Simulation summary

Formula	Symmetry	System	Method	Remark	Result	experimental value
Hf2ZrC3	I4/mmm	(110) surface, 6.9 Å film	vdW-DF3-opt2	-	work function 4.11 eV	-
monoclinic Ni₄B₄ClF₁₉	#5	-	DFT (PBEsol)	not the ground state	largest spin moment on one atom 1.698 μB	-
monoclinic ZrTi₃Si₄O₁₆	#5	-	MACE-MPA-0+D3(BJ) (machine-learned potential)	-	formation energy -3.03 eV per atom	-
PdCu2Se4	Imma	neutral Se-on-Pd antisite, 28-atom cell	HLE17	-	density of states within about 0.4 eV of the Fermi level 0.678 states/eV per atom	-
trigonal TaCo₂P₂	#164	substitutional Te on the P site, 1/12 substitution	r2SCAN meta-GGA	-	substitution energy 3.31 eV	-
orthorhombic EuHfS₃	#62	-	r2SCAN meta-GGA	-	largest spin moment on one atom 6.796 μB	-
tetragonal Ti₄NiCo	#123	-	DFT (PBEsol)	-	lattice constant a 2.957 Å; lattice constant c 9.529 Å; density 6.159 g/cm³; mean distance to the nearest neighbour 2.568 Å; mean distance from Ni to its 8 nearest neighbours 2.581 Å	-
monoclinic MoOCl₃ (molybdenum trichloride oxide)	#14	substitutional Ta on the Mo site, 1/8 substitution	r²SCAN+rVV10	-	lattice constant a 5.665 Å; lattice constant b 13.42 Å; lattice constant c 6.020 Å; mean distance from the doped site to its nearest neighbour 1.700 Å; change in volume per atom 0.550 %	-
monoclinic BaAgBiTe₃	#11	substitutional Se on the Te site (6-fold site), 8.33% Se doping	DFT (PBEsol)	-	calculated widest gap near the Fermi level 0.841 eV; calculated gap between filled and empty levels 0.841 eV	-
Rb2Ag4S3	C2/m	Br substituting for S (site 3 of 3), 1 in 12	HSE06 hybrid DFT	-	calculated widest gap near the Fermi level 0.541 eV; calculated gap between filled and empty levels 0.000 eV	-
RbIn5S8	C2/m	Cl substituting for S (site 4 of 4), 1 in 16	r2SCAN meta-GGA	-	lattice constant a 19.38 Å; lattice constant b 3.850 Å; lattice constant c 9.576 Å; mean distance from the doped site to its 3 nearest neighbours 2.844 Å; change in volume per atom 1.746 %	-
trigonal Ag₂BaFeV₂O₈	#164	-	DFT (PBEsol)	-	formation energy -1.87 eV per atom	-
orthorhombic AsNF₂	#36	-	rVV10	-	volume 15.2 Å³ per atom	-
CuAlTe2	I-42d	-	vdW-DF-C09	-	calculated widest gap near the Fermi level 1.317 eV; calculated gap between filled and empty levels 1.317 eV	band gap 2.06 eV (chalcopyrite, 300 K)
orthorhombic Ni₂BiS	#51	nanosheet, 1L nanosheet	r²SCAN+rVV10	-	mean distance to the nearest neighbour 2.282 Å; height between the outermost atoms 3.555 Å; lattice constant a 3.914 Å; lattice constant b 5.386 Å	-
cubic Ti₂OsRu₃Si₂	#224	-	r2SCAN meta-GGA	doubtful: the gap is so narrow that the bands may be crossed or inverted	calculated band gap 0.12 eV	-
tetragonal Nb₃Si₂	#127	(100)-oriented surface, 10.1 Å thick	HSE06 hybrid DFT	-	work function 4.25 eV	-
tetragonal CrIr₂Rh	#119	-	DFT (PBEsol)	-	density of states within about 0.4 eV of the Fermi level 0.962 states/eV per atom; spin polarisation near the Fermi level 18.57 %; largest spin moment on one atom 1.389 μB	-
tetragonal Ca₂Ni₃GaGe₄	#115	neutral Ni antisite on the Ge site (site 2 of 3), 30-atom simulation cell, with respect to the elemental phases	HSE06 hybrid DFT	doubtful: it includes the strain energy of another functional's geometry	formation energy 1.00 eV	-
tetragonal LaRhPdGa₂	#129	(100)-oriented surface, 6.5 Å thick	HSE06 hybrid DFT	-	density of states within about 0.2 eV of the Fermi level 0.552 states/eV per atom	-
cubic ScHfIrPd	#216	-	vdW-DF-C09	-	density of states within about 0.2 eV of the Fermi level 0.664 states/eV per atom; mean Fermi velocity 4.736 10⁵ m/s	-
Mg4As7P	P1	-	vdW-DF-cx	doubtful: it includes the strain energy of another functional's geometry	formation energy -0.25 eV per atom	-
hexagonal Hf₂S (dihafnium sulfide)	#194	(112̄0)-oriented surface, 8.4 Å thick	DFT (PBEsol)	-	surface energy 2.01 J/m²	-
tetragonal RhPt₂Al₃	#123	(110)-oriented surface, 10.3 Å thick	optB86b-vdW	-	calculated band gap 0.00 eV	-